Within r²SCAN+rVV10 with HSE06 band edges, the tellurium self-interstitial in Sb$_2$Te$_2$S in R$\bar{3}$m (in the growth limit that most favours this defect) (remark: further charges may be stable) is found to have a formation energy with Fermi level at valence band top (charge 0) of 2.10 eV and a formation energy with Fermi level at valence band top (charge -2) of 3.80 eV.
Within r²SCAN, a neutral selenium vacancy in ScZr$_4$Se$_8$ in R$\bar{3}$m (Se-rich growth conditions, 6c site at fractional coordinates (0, 0, 0.25)) is found to have a unrelaxed formation energy of 3.86 eV.
Within HSE, a (11$\bar{1}$)-oriented surface of Cu$_2$Ga$_2$TeS$_3$ in C2 (top layer Cu, then 2 S, from the bulk band edges) is found to have an electron affinity of 3.98 eV.
A neutral scandium vacancy in ScNi$_5$ in P6/mmm (Sc-rich growth conditions) was studied in r²SCAN, where its defect formation energy equals 4.78 eV.